Calculated properties

Crystal	Case	Method	Remark	Quadrupole coupling C_Q of ⁶⁷Zn [MHz]	Field-gradient asymmetry η
a-InGaZnO4 at a low density of 5.53 g/cm³	Zn atom (bonded to 5 O; 3.64 Å from the defect) at interstitial H (charge -1; as a hydroxyl; nearest metals Ga at 2.4 Å, Zn at 2.5 Å, In at 3.1 Å, Ga at 3.4 Å and Zn at 3.6 Å)	r2SCAN	such values missed their lab check; a learned potential made the glass; metals trap two of the electrons, and in HSE06 such forms are almost never as stable as charge +1; includes a lasting rearrangement of the glass	25.2	0.16